## conversion of adsorbed CH<sub>3</sub> and adsorbed oxygen into adsorbed CH<sub>2</sub> and adsorbed OH on Ir(211)
harmonic transition-state theory on rev-vdW-DF2 results
remark: this method missed its lab check on barriers
log10 of the forward rate coefficient in s⁻¹ per surface site at 200 °C, for unit coverages of the reactants: -1.5
log10 of the forward rate coefficient in s⁻¹ per surface site at 300 °C, for unit coverages of the reactants: 1.1
log10 of the forward rate coefficient in s⁻¹ per surface site at 400 °C, for unit coverages of the reactants: 3.0
lg(k<sub>rev</sub>/s⁻¹) at 300 °C, site-normalised, unit coverages: 0.0

## fragmentation of adsorbed Al(N(CH<sub>3</sub>)<sub>2</sub>)3 into surface-bound Al(N(CH<sub>3</sub>)<sub>2</sub>)2 and N(CH<sub>3</sub>)<sub>2</sub> species on the (110) face of RhAl terminated by aluminum and rhodium
harmonic transition-state theory on optB88-vdW//rev-vdW-DF2 results
remark: the same calculation in rev-vdW-DF2 missed its lab check on barriers
log10 of the forward rate coefficient in s⁻¹ at 200 °C: 6.8
log10 of the forward rate coefficient in s⁻¹ at 300 °C: 7.9
log10 of the forward rate coefficient in s⁻¹ at 400 °C: 8.7
lg(k<sub>rev</sub>/s⁻¹) at 300 °C, site-normalised, unit coverages: 9.0
log10 of the fraction of gas-phase collisions with the surface that lead to reaction at 300 °C: 0.0

## the reaction CH3N(C)CCHN(CH2)CH2* → CH2N(CH2)CHC* + CH3NC* on Ni-terminated δ-Ni2Si(100) (axes b < a < c)
harmonic transition-state theory on r2SCAN+rVV10//rev-vdW-DF2 results
remark: the same calculation in rev-vdW-DF2 missed its lab check on barriers
log10 of the forward rate coefficient in s⁻¹ at 200 °C: 2.9
log10 of the forward rate coefficient in s⁻¹ at 300 °C: 4.8
log10 of the forward rate coefficient in s⁻¹ at 400 °C: 6.2
lg(k<sub>rev</sub>/s⁻¹) at 300 °C, site-normalised, unit coverages: 0.9

## the reaction SiH3SiH2* → SiH3* + SiH2* on Sc/Si-terminated ScSi(010) (axes c < a < b)
harmonic transition-state theory on rev-vdW-DF2 results
remark: this method missed its lab check on barriers
log10 of the forward rate coefficient in s⁻¹ at 200 °C: 6.1
log10 of the forward rate coefficient in s⁻¹ at 300 °C: 7.2
log10 of the forward rate coefficient in s⁻¹ at 400 °C: 7.9